DFT results

At the HSEsol level, Cs$_4$Sc$_4$AsP$_7$S$_{28}$ (space group P1, #1) shows a V/N of 26.5 Å3/atom. According to HSE06, La24MnTi7O48 (space group Cm) has a V/N of 16.0 Å3/atom. According to r²SCAN, MgHf$_3$N (space group Cmcm, #63) has a V/N of 17.8 Å3/atom. At the r2SCAN+rVV10 level, MnHf$_3$S$_8$ (space group R-3m, #166) shows a V/N of 21.9 Å3/atom.